Calculated properties

Formula & Symmetry & System & Theory & Remark & Result \\
\hline
CuAg & P4/nmm & - & DFT-LDA & - & E$_f$ 0.1 eV per atom \\
Cu$_2$CaGeSe$_4$ & I$\bar{4}$2m & - & GGA-PBEsol & - & bulk modulus B 55 GPa \\
LiZn$_2$GaMg & I$\bar{4}$m2 & - & r2SCAN+SOC & - & N(E) within ~0.2 eV of E$_F$ 0.444 states/eV per atom \\
CdSiBi$_2$ & I$\bar{4}$2d & - & r2SCAN meta-GGA & - & frequency of the lowest Γ-point optical mode (negative values denote imaginary frequencies) 17.31 cm^-1 \\
ordered Ba$_{0.5}$Ca$_{0.5}$IrN & P$\bar{4}$m2 & - & GGA-PBEsol & - & isotropic Poisson ratio (VRH) 0.302; polycrystalline longitudinal sound velocity 4.637 km s⁻¹; transverse sound velocity v$_t$ of the polycrystalline aggregate 2.468 km s⁻¹; Debye temperature from elastic wave velocities 312.7 K \\
Hf$_2$GaSb$_3$ & P$\bar{4}$m2 & - & HSE06 hybrid DFT & - & N(E) within ~0.2 eV of E$_F$ 0.292 states/eV per atom \\
MgLa$_2$Al & P4/mmm & - & HSE06 hybrid DFT & - & E$_f$ -0.3 eV per atom \\
ordered Zr$_{0.25}$Ti$_{0.75}$S$_2$ & R$\bar{3}$m & - & GGA-PBEsol & without LO-TO splitting & top zone-centre optical mode 373 cm^-1 \\
Mg$_2$CuN$_2$ & C2/m & - & HSE06 hybrid DFT & - & calculated lowest direct bandgap 1.464 eV \\
TiMnTe$_4$ & P$\bar{3}$m1 & at 0.5 GPa & PBEsol+DMFT & - & calculated band-gap energy 0.0 eV \\
ordered Al$_2$As$_{0.5}$Sb$_{0.5}$Bi & P2/m & at 2 GPa & DFT-LDA & without LO-TO splitting & top zone-centre optical mode 284 cm^-1 \\
Rb$_2$LiGaF$_6$ & Fm$\bar{3}$m & - & HSE06 hybrid DFT & - & calculated lowest direct bandgap 8.851 eV \\
SbNO & Cc & - & rVV10 & - & calculated lowest direct bandgap 1.355 eV \\
Fr$_2$KInH$_2$F$_4$ & I4/mmm & on the lattice of Fr2KBiH2F4 & r2SCAN meta-GGA & - & average nearest-neighbor distance 2.374 Å; average distance from the In site to its 6 nearest neighbors 2.085 Å \\
ordered BeMg$_{0.5}$Cd$_{0.5}$Se$_2$ & I$\bar{4}$ & - & DFT-LDA & - & E$_f$ -0.8 eV per atom \\
magnesium orthovanadate & Cmce & +3.6% uniaxial strain along [001] & GGA-PBEsol & - & V/N 11 Å³/atom \\